- hafnon (HfO4Si), O vacancy, charge -1, spin 1/2, about Cs symmetry, nucleus: O with 1 Si at 1.62 Å and 2 Hf at 2.10 to 2.24 Å, 2.24 Å from the atom with the most spin, mean of 2 alike: DD-PBE0 on HSE06 geometries (remark: this charge is never the stable one) isotropic hyperfine interaction with the oxygen-17 nucleus -11.9 MHz, axial component of the ¹⁷O hyperfine tensor, (A∥ − A_iso)/2 -3.92 MHz, oxygen-17 quadrupole coupling constant (QCC) -3.08 MHz, Voronoi atomic spin population ρ 0.040 electrons
- alpha-quartz O2Si (space group P3_221, no. 154), Pt dopant on a Si site, charge 0, spin 1, about C2 symmetry, nucleus: O with 2 Si at 1.60 to 1.61 Å, 3.99 Å from the atom with the most spin, mean of 2 alike: r2SCAN on HSE06 geometries (remark: in a test radical the isotropic part was over 25% off the all-electron value) isotropic hyperfine interaction with the oxygen-17 nucleus -1.69 MHz, axial component of the ¹⁷O hyperfine tensor, (A∥ − A_iso)/2 -1.26 MHz